First-principles data

ZrO<sub>2</sub>(-111) (monoclinic, clean surface), surface Zr atom (bonded to 6 O, and to O of the adsorbate; 1.1 Å below the adsorbate-free surface's top heavy atom; one of 3 alike) beside reacted Ti(OiPr)4 (split into C9H21O3Ti (on O and Zr) and C3H7O (on Zr)), at a coverage of 0.56/nm² | PBEsol ΔSCF on r²SCAN+rVV10 geometries (remark: its lab check passed, but had no case like this; other products may be lower; less sure for a transition metal in a compound) | Zr 3d5/2 core-level shift with respect to the substrate line: -0.06 eV